DFT results

MEAM (force field) run on MnFe3 (space group Cmmm) finished: lowest zone-centre optic mode frequency (negative when imaginary) = 88.50 cm^-1
PBEsol run on VNiSi (space group F-43m) finished: lowest zone-centre optic mode frequency (negative when imaginary) = 283.3 cm^-1
PET-OMat-S+D3(BJ) (machine-learned potential) run on Bi2Sb2Se3Te3 (space group Pm) finished: lowest zone-centre optic mode frequency (negative when imaginary) = 35.33 cm^-1
PET-OMat-S (machine-learned potential) run on MgPbSSe (space group R3m) finished: lowest zone-centre optic mode frequency (negative when imaginary) = 67.34 cm^-1
PBEsol run on B2NP (space group R3m) finished: lowest zone-centre optic mode frequency (negative when imaginary) = 289.5 cm^-1
PBE run on TiWGa6 (space group C2/m) finished: lowest zone-centre optic mode frequency (negative when imaginary) = 87.12 cm^-1
PBEsol run on Pb3S2Se (space group I4/mmm) finished: lowest zone-centre optic mode frequency (negative when imaginary) = 27.52 cm^-1
PET-MAD-S 1.6+D3(BJ) (machine-learned potential) run on In5GaSe6 (space group Cm) finished: lowest zone-centre optic mode frequency (negative when imaginary) = 38.16 cm^-1